compound	case	method	remark	result
bare Pt(111) surface	reaction MoCl5 → MoCl4* + Cl* at a full inhibitor layer of butanethiol (bound by BuSH → C4H9S* + ½ H2; 5.4 per nm²), 1.67 nm² surface unit cell	r2SCAN+rVV10	an unconfirmed saddle; includes a rearrangement of the surface; the inhibitors move aside, over an unknown barrier	reacting Mo-Cl distance at the transition state 3.24 Å; reacting Mo-Pt distance at the transition state 2.70 Å; reacting Cl-Pt distance at the transition state 2.32 Å
amorphous HfO2 with 6.7 OH/nm²	reaction O-H* + Hf(NMe2)4 → O-Hf(NMe2)3* + HNMe2 (Hf(NMe2)4 = tetrakis(dimethylamido)hafnium) at a full inhibitor layer of HCOOH (bound by HCOOH + OH* → CHO2* + H2O; 6.7 per nm²), less one molecule per cell,, 1.19 nm² surface unit cell	r2SCAN+rVV10	not checked against measurements; one patch of a glass that a learned potential made; other bonds change too; the inhibitors move aside, over an unknown barrier	reaction energy (from the separated reactants to the adsorbed products) -1.52 eV; reaction energy (from the separated reactants to the separated products) -1.02 eV
amorphous SiO2 with a methylated surface, used as a model of SiOCH, having 2.8 Si-CH3 and 1.4 OH per square nanometer	reaction O-H* + Ru(tmm)(CO)3 → O-Ru(CO)3(tmm·H)* (Ru(tmm)(CO)3 = tricarbonyl(trimethylenemethane)ruthenium) at a full inhibitor layer of (tert-butyl)(dimethylamino)dimethylsilane (bound by SiMe2(tBu)(NMe2) + H* → SiC6H15* + C2H7N; 0.7 per nm²), 1.45 nm² surface unit cell	r2SCAN+rVV10	not checked against measurements; one patch of a glass that a learned potential made; the slab may have a lower form	transition-state energy (relative to the separated reactants) 1.21 eV; activation barrier (from the adsorbed state) 1.78 eV; shift of the transition-state energy by the inhibitor (inhibited less uninhibited surface, each at its best site) 0.75 eV; reaction energy (from the separated reactants to the adsorbed products) 0.27 eV
Ru(0001)-(2×2)-O (0.25 ML, hcp sites)	reaction HfCp(NMe2)3 → C11H22HfN3* + H* (by C-H scission, on the surface's metal atoms; HfCp(NMe2)3 = (cyclopentadienyl)tris(dimethylamido)hafnium), cell footprint 1.01 nm², gas pressure set to 10 Pa	transition-state theory on optB88-vdW//r2SCAN+rVV10	r2SCAN+rVV10 missed its lab check on sticking probabilities; assumes that the H is carried off; crowded by its periodic images; the adsorbed molecule has a nearly broken bond; with estimated vibrations	log10 of the net rate per site in s⁻¹, ignoring competing reactions (150 °C) 4.1; log10 of the net rate per site in s⁻¹, ignoring competing reactions (250 °C) 4.1; log10 of the net rate per site in s⁻¹, ignoring competing reactions (350 °C) 4.0; log10 of the net rate per site in s⁻¹, ignoring competing reactions (450 °C) 4.0
native oxide of molybdenum, modeled as amorphous MoO3 with 4.1 OH per nm²	reaction [C6H5N]H* + Ru(EtCp)2 → [C6H5N]Ru(EtCp)* + EtCpH (Ru(EtCp)2 = bis(ethylcyclopentadienyl)ruthenium) at a full inhibitor layer of aniline (bound by aniline + OH* → C6H6N* + H2O; 2.7 per nm²), less one molecule per cell,, 1.46 nm² surface unit cell	r2SCAN+rVV10	one patch of a glass that a learned potential made	reacting H-C distance at the transition state 1.37 Å; reacting Ru-N distance at the transition state 2.17 Å; reacting N-H distance at the transition state 1.29 Å; reacting Ru-C distance at the transition state (shortest of 5) 2.16 Å; reacting Ru-C distance at the transition state (longest of 5) 3.19 Å
bare Cu(111)	reaction Ru(acac)2(CO)2 → C12H13O6Ru* + H* (by C-H scission; Ru(acac)2(CO)2 = bis(acetylacetonato)dicarbonylruthenium), 1.48 nm² cell	RPBE//r2SCAN+rVV10	not checked against measurements	reaction energy (from the separated reactants to the adsorbed products, with the surface annealed) 2.62 eV
TiN(100) (clean surface)	reaction TiBr4 → TiBr3* + Br* at a full inhibitor layer of aniline (bound by aniline → C6H6N* + ½ H2; 4.5 per nm²), less one molecule per cell,, 1.78 nm² surface unit cell	r2SCAN+rVV10	not checked against measurements	reaction energy (from the separated reactants to the adsorbed products) -1.07 eV
0.50 ML O/Mo(110) in the (2×1) phase (3-fold hollow sites)	reaction [C4H9S]* + Ru(EtCp)2 → EtCp* + [C4H9S]Ru(EtCp) (Ru(EtCp)2 = bis(ethylcyclopentadienyl)ruthenium) at a full inhibitor layer of butanethiol (bound by BuSH → C4H9S* + ½ H2; 5.0 per nm²), less one molecule per cell,, cell footprint 1.82 nm², gas pressure set to 10 Pa	transition-state theory on optB88-vdW//r2SCAN+rVV10	not checked against measurements; a higher saddle may lie on the way; from a constrained structure, not a true saddle; the reference layer relaxed to a lower form; with estimated vibrations	log10 of the rate constant of the reaction from the adsorbed state in s⁻¹ (250 °C) -19.0
bare Co(0001)	reaction MoCl5 → MoCl4* + Cl* at a full inhibitor layer of butylphosphonic acid (bound by BuPO3H2 → PC4H10O3* + ½ H2; 5.4 per nm²), 1.47 nm² cell, gas at 10 Pa	transition-state theory on rev-vdW-DF2//r2SCAN+rVV10	not checked against measurements; a surface atom is drawn up, over an unknown barrier; an upper limit; from a constrained structure, not a true saddle; the adsorbed precursor is ionized, so this holds only at about one per cell; the final products' energy is unknown; the true top may be higher; with estimated vibrations	log10 of the net rate per site in s⁻¹, ignoring competing reactions (250 °C) -38.3; log10 of the net rate per site in s⁻¹, ignoring competing reactions (400 °C) -30.0; log10 of the net rate per site in s⁻¹, ignoring competing reactions (550 °C) -24.7
bare W(110) surface	reaction HfCp2Me2 → Hf(C5H5)2Me* + Me* (HfCp2Me2 = bis(cyclopentadienyl)dimethylhafnium) at a full inhibitor layer of butanethiol (bound by BuSH → C4H9S* + ½ H2; 6.1 per nm²), less one molecule per cell,, cell footprint 1.48 nm², gas pressure set to 10 Pa	transition-state theory on optB88-vdW//r2SCAN+rVV10	not checked against measurements; from a constrained structure, not a true saddle; the reference layer relaxed to a lower form; with estimated vibrations	Arrhenius activation energy of the reaction from the adsorbed state (250 °C) 4.25 eV; log10 of the rate constant of the reaction from the adsorbed state in s⁻¹ (250 °C) -30.9; log10 of the reaction probability per collision (250 °C) -42.3
distorted bare cubic TaN(100) surface	reaction Hf(NMe2)4 → C8H23HfN4* + H* (by C-H scission, on the surface's metal atoms; Hf(NMe2)4 = tetrakis(dimethylamido)hafnium) at a full inhibitor layer of ethanol (bound by EtOH → C2H5O* + ½ H2; 7.8 per nm²), less one molecule per cell,, cell footprint 1.54 nm², gas pressure set to 10 Pa	transition-state theory on r2SCAN+rVV10	not checked against measurements; a product has no bond to the surface, and might desorb; its electronic state is in doubt; the ideal slab's distortion is peculiar to this cell; with estimated vibrations	log10 of the reverse rate constant in s⁻¹ (250 °C) 1.6
non-crystalline Si3N4 with 4.3 surface NH2 and 4.3 surface NH per square nanometer	reaction N-H* + APTES → N-Si(OEt)2(C3H8N)* + EtOH (APTES = (3-aminopropyl)triethoxysilane), cell footprint 1.16 nm², gas pressure set to 10 Pa	transition-state theory on HSE06-D3(BJ)//r2SCAN+rVV10	r2SCAN+rVV10 missed its lab check on sticking probabilities; a higher saddle may lie on the way; an unconfirmed saddle; an upper limit; crowded by its periodic images; from a constrained structure, not a true saddle; its edge-sharing tetrahedra may be unusually reactive; one patch of a glass that a learned potential made; the slab has a lower form; with estimated vibrations	log10 of the rate constant of the reaction from the adsorbed state in s⁻¹ (250 °C) -1.5